First-principles data

near-interfacial H_i defect in the SiO2-on-4H-SiC(1-100) structure, 2.0 Å into the 4H-SiC from interface 1, bonded to 1 C + 1 Si at charge +1, bonded to 1 C at charge -1 by TASK (remark: one site in one model; shallow levels aren't counted) => lowest-formation-energy charge state with the Fermi level at the valence band edge of 4H-SiC 1 e, stable defect charge in the n-type limit (E_F = E_CBM) of 4H-SiC -1 e